Computed values

Within PBEsol, t-zirconium dioxide (uniaxial [110] strain of +1%) is found to have a min. optical phonon freq. at Γ (imag. as negative) of 106.3 1/cm, an ε_∞ (isotropic average) of 5.600 and a n_∞ (orientational average) of 2.366. In the lab, ZrO2 (tetragonal, P42/nmc) shows a refractive index of 2.05 (film, visible region, approximate). In the lab, unstrained ZrO2 (tetragonal, P42/nmc) shows an electronic permittivity of 4.9 (orientation average).
Within PBE, Cu2AlGaS4 in P-3m1 is found to have a min. optical phonon freq. at Γ (imag. as negative) of 24.49 1/cm.
rock-salt lithium chloride (+2% [111] uniaxial strain, lateral dimensions fixed) was studied in PET-MAD-S 1.6 (machine-learned potential), where its min. optical phonon freq. at Γ (imag. as negative) equals 175.2 1/cm.
A two-dimensional crystal of zirconium disulfide (uniaxial strain of -0.75% parallel to the shortest primitive vector) was studied in WC, where its min. optical phonon freq. at Γ (imag. as negative) equals 156.8 1/cm.
A two-dimensional crystal of HfSeTe (biaxially strained in plane by +2.4%) was studied in PET-OMAD-S (machine-learned potential), where its min. optical phonon freq. at Γ (imag. as negative) equals 86.43 1/cm.
Within MACE-MPA-0 (machine-learned potential), Mg2SnSiO6 in R3 is found to have a min. optical phonon freq. at Γ (imag. as negative) of 190.2 1/cm.
ordered InAs0.5P0.5 in P-4m2 (+2.4% equibiaxial strain in (001)) was studied in r2SCAN, where its min. optical phonon freq. at Γ (imag. as negative) equals 63.41 1/cm.
Within GFN1-xTB (tight binding), CoNi4Si10 in Immm is found to have a min. optical phonon freq. at Γ (imag. as negative) of -95.83 1/cm.
HfTiN2 in Pmmn (-2% biaxial strain in the (001) plane) was studied in PBE, where its min. optical phonon freq. at Γ (imag. as negative) equals 124.6 1/cm.
Within PBEsol, K2AgInF6 in Fm-3m is found to have a min. optical phonon freq. at Γ (imag. as negative) of -100.8 1/cm, an ε_∞ (isotropic average) of 2.512, a n_∞ (orientational average) of 1.585 and a birefringence (n_e − n_o) of 0.000.
Cr3TlB4 in Pmmm was studied in PET-OMat-S (machine-learned potential), where its min. optical phonon freq. at Γ (imag. as negative) equals 28.14 1/cm.
Within SevenNet-0 (machine-learned potential), hexagonal Gd2O3 in P-3m1 (-3% uniaxial strain along [1-100]) is found to have a min. optical phonon freq. at Γ (imag. as negative) of 92.74 1/cm.
Within SevenNet-l3i5 (machine-learned potential), Pb3HfTi2S9 in Cmmm is found to have a min. optical phonon freq. at Γ (imag. as negative) of -107.0 1/cm.
Within SevenNet-0 (machine-learned potential), epsilon-iron monosilicide is found to have a min. optical phonon freq. at Γ (imag. as negative) of 112.6 1/cm.
Pb2ZrHfO6 in P4mm was studied in SevenNet-0 (machine-learned potential), where its min. optical phonon freq. at Γ (imag. as negative) equals -52.00 1/cm.
Cu3Au-type Pt3Mn was studied in PBEsol, where its min. optical phonon freq. at Γ (imag. as negative) equals 124.2 1/cm.
BaSnZr2O6 in Pmm2 was studied in MACE-MPA-0 (machine-learned potential), where its min. optical phonon freq. at Γ (imag. as negative) equals 24.86 1/cm.
Within PET-OMat-S (machine-learned potential), Sb2RuAlO6 in C2/m is found to have a min. optical phonon freq. at Γ (imag. as negative) of -322.7 1/cm.
rutile nickel(II) fluoride in P4_2/mnm ((001)-plane biaxial strain: +3%, cell clamped out of plane) was studied in PBEsol (remark: doubtful), where its min. optical phonon freq. at Γ (imag. as negative) equals 124.3 1/cm.
Within PBE, ordered MgS0.25Te0.75 in P-4m2 ((001)-plane biaxial strain: +1.5%, cell clamped out of plane) is found to have a min. optical phonon freq. at Γ (imag. as negative) of 48.21 1/cm.
ZrTi2O6 in C222 was studied in PBE, where its min. optical phonon freq. at Γ (imag. as negative) equals 14.92 1/cm and its ε_∞ (isotropic average) equals 3.322.
Within SevenNet-0+D3(BJ) (machine-learned potential), a two-dimensional crystal of cadmium chloride (uniaxial strain of +2% in the sheet plane, transverse to the shortest primitive vector) is found to have a min. optical phonon freq. at Γ (imag. as negative) of 109.4 1/cm.
sodium lanthanum sulfide in R-3m was studied in PBE (remark: doubtful), where its min. optical phonon freq. at Γ (imag. as negative) equals 135.0 1/cm.
Within PBEsol, Cs2InBiF6 in Fm-3m is found to have a min. optical phonon freq. at Γ (imag. as negative) of -64.57 1/cm.
Within PET-MAD-S 1.6 (machine-learned potential), V3PdCu3In in P4mm is found to have a min. optical phonon freq. at Γ (imag. as negative) of 106.0 1/cm.
zinc-blende indium phosphide (uniaxial [110] strain of -1.5%) was studied in Vashishta (force field), where its min. optical phonon freq. at Γ (imag. as negative) equals 323.0 1/cm.
CaF2-type nickel disilicide (+1.5% equibiaxial strain in (001)) was studied in LDA, where its min. optical phonon freq. at Γ (imag. as negative) equals 305.3 1/cm.
elpasolite CLYC in Fm-3m was studied in PBE, where its min. optical phonon freq. at Γ (imag. as negative) equals 40.38 1/cm and its ε_∞ (isotropic average) equals 2.875.
WRu in P4/mmm was studied in RPBE, where its min. optical phonon freq. at Γ (imag. as negative) equals 134.6 1/cm.
Within PET-OMat-S (machine-learned potential), YbC6 in P6_3/mmc is found to have a min. optical phonon freq. at Γ (imag. as negative) of 57.14 1/cm.
Within PBEsol, Al3P2As in Imm2 is found to have a min. optical phonon freq. at Γ (imag. as negative) of 106.1 1/cm, an ε_∞ (isotropic average) of 8.697 and a n_∞ (orientational average) of 2.949.
InGa3Se3S in P3m1 (at a pressure of 4 GPa) was studied in PET-OMat-S+D3(BJ) (machine-learned potential), where its min. optical phonon freq. at Γ (imag. as negative) equals 27.21 1/cm.